Calculated properties

YSb2O4Cl (space group P4/mmm)
functional: r2SCAN
hole mass (harmonic mean over directions): 0.797 m_e
shear modulus (Hill average): 46.09 GPa
Young's modulus (Hill average): 117.0 GPa
elastic constant C11: 195.5 GPa
elastic constant C12: 107.1 GPa

C7H5NO5 (space group P-1), biaxial ε∥ = +1.5%, (001) plane
functional: r²SCAN+D3(BJ)-ATM
hole mass (harmonic mean over directions): 5.322 m_e

BaCaAg4Ge2S8 (space group P222)
functional: PBEsol
remark: doubtful: the gap is so narrow that the bands may be inverted
hole mass (harmonic mean over directions): 0.364 m_e

Pb4O2TeSe (space group Amm2)
functional: PBEsol
remark: doubtful: the gap is so narrow that the bands may be inverted
hole mass (harmonic mean over directions): 0.404 m_e

Hf3Si3N8 (space group R3)
functional: PBEsol
hole mass (harmonic mean over directions): 1.510 m_e

WSnBa2S6 (space group Pmn2_1)
functional: r2SCAN
hole mass (harmonic mean over directions): 0.901 m_e

N2O (space group Pnma)
functional: LDA
remark: doubtful
hole mass (harmonic mean over directions): 2.916 m_e

C2H6N10O2 (space group P-1), +2% (001) biaxial strain, out-of-plane dimension fixed
functional: r²SCAN+D3(BJ)
remark: doubtful: two programs disagree under rVV10
hole mass (harmonic mean over directions): 7.596 m_e

brookite TiO2
functional: r2SCAN
hole mass (harmonic mean over directions): 1.500 m_e
measured: TiO2 (anatase, I41/amd): hole mass = 0.8 m_e

alpha-WCl6
functional: r²SCAN+rVV10
remark: doubtful
hole mass (harmonic mean over directions): 1.331 m_e

C10H3Br2Cl2IN2 (space group P1)
functional: r²SCAN+rVV10
remark: doubtful
hole mass (harmonic mean over directions): 8.096 m_e

In2Te3 (space group I4_1md)
functional: LDA
hole mass (harmonic mean over directions): 0.290 m_e
measured: In2Te3 (α, F-43m): hole mass = 1.23 m_e (334 K, Hall effect)